Calculated properties

- Ca$_7$F$_{48}$LiMg$_{16}$(201) surface in C2: r²SCAN surface energy γ 0.55 J m⁻²
- CeIn$_2$Ni in Cmcm: r²SCAN shear modulus μ 27 GPa, elastic modulus 71 GPa